First-principles data

| formula | symmetry | functional | remark | result |
|---|---|---|---|---|
| MnIn(BF4)2 | P-3m1 | r2SCAN+U | - | average atomic basin volume of manganese from Bader analysis 12.7 Å^3; average atomic basin volume of indium from Bader analysis 36.6 Å^3; average atomic basin volume of boron from Bader analysis 1.0 Å^3; average atomic basin volume of fluorine from Bader analysis 15.5 Å^3 |
| Ti5Rh6Sn | Immm | r2SCAN meta-GGA | - | average atomic basin volume of titanium from Bader analysis 9.8 Å^3; average atomic basin volume of rhodium from Bader analysis 19.4 Å^3; average atomic basin volume of tin from Bader analysis 15.6 Å^3 |
| CoSbS (cobalt antimony sulfide) | Pca2_1 | r2SCAN meta-GGA | - | conduction-band density-of-states effective mass 3.7 m_e; NC (300 K) 1.8e+20 per cm³; spacing of the two lowest CBs 0.00 eV; hole effective mass 0.71 m_e; hole density-of-states effective mass 2.2 m_e; VB effective density of states at 300 K 8.3e+19 per cm³ |
| RbZnPS4 | P2_1/m | r2SCAN + spin-orbit coupling | - | valence-band spin-splitting energy 0.00 meV; valence-band spin-splitting constant 0.00 eV Å; conduction-band spin splitting 0.00 meV; k-linear conduction-band spin-splitting coefficient 0.00 eV Å |
| Ba2Ag3ZnSn4 | P-4m2 | r2SCAN meta-GGA | - | Re εr at 633 nm wavelength 1.0; optical dielectric constant (imaginary part, 633 nm) 9.5 |
| Zr3ZnN | Cmcm | r2SCAN meta-GGA | metallic, and in good metals electrons carry most of the heat | electronic thermal conductivity κe at 300 K estimated using the Wiedemann-Franz law 13 W/(m·K); bulk modulus divided by modulus of rigidity 1.68; longitudinal acoustic velocity 6.08 km s⁻¹; sound velocity vT (shear mode) 3.50 km s⁻¹; average elastic wave velocity vm 3.89 km s⁻¹; TD 449 K; minimum phonon thermal conductivity 1.1 W/(m·K) |
| Hf2CrRh | P4/mmm | r2SCAN meta-GGA | - | mean imaginary part of the interband dielectric function from 800 to 2500 nm 41 |
| LaNi4Au | F-43m | r2SCAN meta-GGA | - | m(La) -0.08 μ_B; m(Ni) 0.46 μ_B |